Computed values

Crystal	Symmetry	experiment	Functional	Result
BeMoO4 (beryllium molybdate)	I-4	-	r²SCAN	crystallographic density Dx 2.45 g cm⁻³; energy above the convex hull of competing phases 13 meV per atom; atomisation energy per atom 5.82 eV atom⁻¹
Ba2 Cu1 Fe1 O6 Pb2	Pnc2	-	r2SCAN+U	crystallographic density Dx 7.39 g cm⁻³; energy above the convex hull of competing phases 8 meV per atom
Ag4 F5 Li1	P3m1	-	r²SCAN	crystallographic density Dx 6.55 g cm⁻³; energy above the convex hull of competing phases 62 meV per atom; atomisation energy per atom 3.24 eV atom⁻¹
As1 N1 V3	Cmcm	-	r²SCAN	crystallographic density Dx 6.62 g cm⁻³; energy above the convex hull of competing phases 61 meV per atom; atomisation energy per atom 5.19 eV atom⁻¹; DOS(EF) 0.60 per eV per atom
C2 Ta1 Zr1	R-3m	-	r²SCAN	crystallographic density Dx 10.26 g cm⁻³; energy above the convex hull of competing phases -19 meV per atom; atomisation energy per atom 8.09 eV atom⁻¹; DOS(EF) 0.27 per eV per atom
ilmenite-type lithium metaarsenate	R-3	LiAsO3 (C2/c): density 3.66 g/cm³ (single crystal, pycnometry)	r2SCAN+rVV10	crystallographic density Dx 4.61 g cm⁻³; energy above the convex hull of competing phases -55 meV per atom; atomisation energy per atom 4.42 eV atom⁻¹
half-Heusler ScAuSn	F-43m	-	r²SCAN	crystallographic density Dx 8.87 g cm⁻³; energy above the convex hull of competing phases -165 meV per atom; atomisation energy per atom 4.39 eV atom⁻¹
GdCoGa5	P4/mmm	-	r²SCAN	crystallographic density Dx 7.83 g cm⁻³; energy above the convex hull of competing phases 0 meV per atom; atomisation energy per atom 3.71 eV atom⁻¹; DOS(EF) 0.27 per eV per atom
beta-zinc(II) oxalate	-	-	r2SCAN+rVV10	crystallographic density Dx 3.62 g cm⁻³; energy above the convex hull of competing phases 85 meV per atom; atomisation energy per atom 5.44 eV atom⁻¹
N3 Na1 Si2	Cmc2_1	-	r2SCAN+rVV10	crystallographic density Dx 3.20 g cm⁻³; energy above the convex hull of competing phases -137 meV per atom; atomisation energy per atom 5.47 eV atom⁻¹
Ba1 Cr2 O4	Pmmn	Ba1 Cr2 O4 (orthorhombic): density 4.9 g/cm³	r2SCAN+U	crystallographic density Dx 5.37 g cm⁻³; energy above the convex hull of competing phases -64 meV per atom
Cd1 In2 Sc1	P4/mmm	-	r2SCAN+rVV10	crystallographic density Dx 7.45 g cm⁻³; energy above the convex hull of competing phases -13 meV per atom; atomisation energy per atom 3.12 eV atom⁻¹; DOS(EF) 0.33 per eV per atom
ScCu3Ga2	P6/mmm	-	r²SCAN	crystallographic density Dx 7.01 g cm⁻³; energy above the convex hull of competing phases 84 meV per atom; atomisation energy per atom 3.83 eV atom⁻¹; DOS(EF) 0.37 per eV per atom
Ba3 Cr1 Se5	P6_3/mcm	-	r²SCAN	crystallographic density Dx 5.64 g cm⁻³; energy above the convex hull of competing phases 53 meV per atom; atomisation energy per atom 4.26 eV atom⁻¹; DOS(EF) 0.07 per eV per atom
C54 titanium disilicide	Fddd	density 4.07 g/cm³	r²SCAN	crystallographic density Dx 4.12 g cm⁻³; energy above the convex hull of competing phases 23 meV per atom; atomisation energy per atom 5.20 eV atom⁻¹; DOS(EF) 0.35 per eV per atom
C2 Cd1 O6 Sr1	R-3	-	r²SCAN	crystallographic density Dx 4.13 g cm⁻³; energy above the convex hull of competing phases 26 meV per atom; atomisation energy per atom 5.47 eV atom⁻¹
ScPS4 (scandium thiophosphate)	I-4	-	r2SCAN+rVV10	crystallographic density Dx 2.44 g cm⁻³; atomisation energy per atom 4.27 eV atom⁻¹
Cu3 Ga1 S4	I-42m	-	r²SCAN	crystallographic density Dx 4.49 g cm⁻³; energy above the convex hull of competing phases 0 meV per atom; atomisation energy per atom 3.79 eV atom⁻¹; DOS(EF) 0.74 per eV per atom
LiAlTe2	I-42d	-	r2SCAN+rVV10	crystallographic density Dx 4.05 g cm⁻³; energy above the convex hull of competing phases -56 meV per atom; atomisation energy per atom 3.42 eV atom⁻¹
Al1 Ba1 F1 O4 Sr2	I4/mcm	-	r²SCAN	crystallographic density Dx 5.26 g cm⁻³; energy above the convex hull of competing phases -11 meV per atom; atomisation energy per atom 5.75 eV atom⁻¹
C2 Cr2 V1	Cmc2_1	-	PBEsol	crystallographic density Dx 6.65 g cm⁻³; energy above the convex hull of competing phases 39 meV per atom; DOS(EF) 0.80 per eV per atom
Cr1 Nb3 S6	P6_322	-	r2SCAN+rVV10	crystallographic density Dx 4.98 g cm⁻³; energy above the convex hull of competing phases -40 meV per atom; atomisation energy per atom 5.59 eV atom⁻¹; DOS(EF) 0.12 per eV per atom
Gd1 La3 O1	P4/mmm	-	r²SCAN	crystallographic density Dx 7.11 g cm⁻³; atomisation energy per atom 4.91 eV atom⁻¹; DOS(EF) 0.83 per eV per atom
Ga3 K1	I-4m2	-	r²SCAN	crystallographic density Dx 4.33 g cm⁻³; energy above the convex hull of competing phases -10 meV per atom; atomisation energy per atom 2.57 eV atom⁻¹